| compound | symmetry | system | method | remark | result |
|---|---|---|---|---|---|
| CuLaBaSe₂S | Cmcm | n-type carriers | HSE06 + SOC | - | highest power factor over relaxation time (300 K) 3.3 ×10¹⁰ W/(m K² s); highest power factor over relaxation time (600 K) 9.0 ×10¹⁰ W/(m K² s); highest power factor over relaxation time (900 K) 16 ×10¹⁰ W/(m K² s) |
| monoclinic GeP | C2/m | - | r²SCAN + SOC | The undoped crystal's own electrons and holes change the coefficient by 10 μV/K or more up to 10¹⁹ per cm³ at 900 K, and the second set's often at heavier doping and lower temperature too. Those values hang on the gap, and on giving electrons and holes the same relaxation time. r2SCAN usually makes a gap too narrow. HSE06 gives these bands a gap of 1.10 eV | undoped conductivity over relaxation time (best conducting, 600 K) 0.0093 ×10¹⁸ per Ω m s; undoped conductivity over relaxation time (best conducting, 900 K) 0.19 ×10¹⁸ per Ω m s; undoped conductivity over relaxation time (second, 600 K) 0.0054 ×10¹⁸ per Ω m s; undoped conductivity over relaxation time (second, 900 K) 0.12 ×10¹⁸ per Ω m s; undoped conductivity over relaxation time (third, 600 K) 0.0042 ×10¹⁸ per Ω m s; undoped conductivity over relaxation time (third, 900 K) 0.076 ×10¹⁸ per Ω m s |
| marcasite-type OsP2 | Pnnm | at 600 K | DFT-r2SCAN | - | lattice thermal conductivity (a) 18 W/(m K); lattice thermal conductivity (b) 18 W/(m K); lattice thermal conductivity (c) 18 W/(m K) |
| titanium(IV) oxide-II | - | hole carriers | HSE06 + SOC | - | Seebeck coefficient at 600 K (doping 1e+18 per cm³) 742 μV/K; Seebeck coefficient at 600 K (doping 1e+19 per cm³) 544 μV/K; Seebeck coefficient at 600 K (doping 1e+20 per cm³) 350 μV/K; Seebeck coefficient at 600 K (doping 1e+21 per cm³) 180 μV/K |
| Zr₃PbO₄F₆ | Fm-3m | at a temperature of 600 K | DFT-r2SCAN | - | frequency below which heat is carried (50%) 102 cm-1; frequency below which heat is carried (90%) 293 cm-1 |
| BiSiTe3 | P-31m | - | HSE06 + SOC | - | undoped Seebeck coefficient with scattering by density of states (300 K) -468 μV/K; undoped Seebeck coefficient with scattering by density of states (600 K) -283 μV/K; undoped Seebeck coefficient with scattering by density of states (900 K) -199 μV/K |
| ErNaCl₄ | P2/c | at a temperature of 300 K | r²SCAN+rVV10 | - | frequency below which heat is carried (50%) 26 cm-1; frequency below which heat is carried (90%) 101 cm-1 |
| WMo2Se2S4 | P3m1 | holes | r²SCAN + SOC | The undoped crystal's own electrons and holes change the coefficient by 10 μV/K or more up to 10¹⁹ per cm³ at 900 K, and the second set's often at heavier doping and lower temperature too. Those values hang on the gap, and on giving electrons and holes the same relaxation time. r2SCAN usually makes a gap too narrow. HSE06 gives these bands a gap of 1.08 eV | Seebeck coefficient at 900 K (doping 1e+18 per cm³) 118 μV/K; Seebeck coefficient at 900 K (doping 1e+19 per cm³) 451 μV/K; Seebeck coefficient at 900 K (doping 1e+20 per cm³) 282 μV/K; Seebeck coefficient at 900 K (doping 1e+21 per cm³) 120 μV/K |